## ordered In0.6Al0.4Sb (I-4m2), neutral V_In center (site 1 of 2), calculated in a cell of 30 atoms
r²SCAN+rVV10 results
computed max. energy gap near EF: 0.617 eV
computed energy of the lowest unoccupied state relative to the highest occupied state: 0.000 eV

## Zr3S3Se2Te (P3m1), P_Se center (site 2 of 2), 25% P substitution
LDA (VWN) results
electronic DOS in a window of about ±0.4 eV centered on the Fermi energy: 0.250 states/eV per atom

## Ba2TiSnO6 (Fm-3m)
DFT-PBEsol results
formation energy from the elements: -2.8 eV atom⁻¹

## MnPt9Sn2 (P4/mmm), neutral V_Sn center, calculated in a cell of 24 atoms
PBEsol+DMFT results
maximum PM-phase persistent d-shell moment: 4.077 Bohr magnetons
largest instantaneous d-electron local moment: 4.160 Bohr magnetons

## YH2Cl (P6/mmm), (11-20) facet, 3.8 Å slab
DFT (LDA) results
CBM depth below vacuum: 3.7 eV

## RaZnPF (P4/nmm), (100) surface, 8.3 Å film
SOGGA results
remark: doubtful: it includes the strain energy of another functional's geometry
surface energy σ: 0.6 J m-2

## CaMgAu2 (P4/mmm)
optB88-vdW results
electronic DOS in a window of about ±0.4 eV centered on the Fermi energy: 0.392 states/eV per atom

## ordered Sn0.5Ge6.5C (Cm), neutral V_Ge center (site 10 of 13), 48 atoms per supercell, pure elements as reference
hybrid DFT (HSE06) results
remark: doubtful: it includes the strain energy of another functional's geometry
defect formation enthalpy ΔHf: -1.0 eV

## MgGaAs (C2), (100) facet, 14.8 Å slab
MVS results
ionization energy: 4.8 eV

## Ag8Al7Sn (Cm), far pair
DFT (r2SCAN) results
remark: doubtful
energy change ΔE on forming the pair from isolated defects: -0.244 eV

## Nb6InS8 (P3), neutral S_Nb center (site 1 of 2), calculated in a cell of 30 atoms
hybrid DFT (HSE06) results
electronic DOS in a window of about ±0.4 eV centered on the Fermi energy: 0.222 states/eV per atom

## PtNiZn3 (C2/c), (001) facet, 6.4 Å slab
r²SCAN+rVV10 results
electronic DOS in a window of about ±0.2 eV centered on the Fermi energy: 0.459 states/eV per atom

## rock-salt GaN (Fm-3m), Eu substituting for Ga, 1 in 27
DFT-PBEsol results
a: 4.257 angstrom
doped-site bond distance d_avg, averaged over the 6 nearest neighbours: 2.289 angstrom
per-atom volume change ΔV/V0: 2.668 %

## ScZrIn (P63/mmc), (10-10) facet, 8.6 Å slab
rev-vdW-DF2 results
remark: doubtful: it includes the strain energy of another functional's geometry
surface energy σ: 1.5 J m-2

## CuSn2GaO4 (C2/m), (100) facet, 11.3 Å slab
DFT-PBEsol results
CBM depth below vacuum: 3.4 eV

## LN-type ZnTiO3, Be_Zn center, site fraction 1/8
r²SCAN+D3(BJ)-ATM results
energy of substitution: -1.5 eV